Task: estimate the SevenNet-0 (machine-learned potential) result for magnesium copper oxide (MgCuO2) [Cmme, orthorhombic] (+3% uniaxial strain along [010]) (remark: without LO-TO splitting).
Answer: highest optical phonon frequency at Γ 479 cm^-1

Task: estimate the HSE06 result for LuScCu2O2Te2 [P4mm, tetragonal] (remark: without LO-TO splitting).
Answer: highest optical phonon frequency at Γ 515 cm^-1

Q: What does r2SCAN give for ordered In0.5Al0.5As0.75Sb0.25 [Cm, monoclinic] (remark: without LO-TO splitting)?
A: The highest optical phonon frequency at Γ is 348 cm^-1.

Q: What does HSE06 give for lanthanum palladium arsenide (LaPdAs) [I41md, tetragonal] (remark: without LO-TO splitting)?
A: The highest optical phonon frequency at Γ is 232 cm^-1.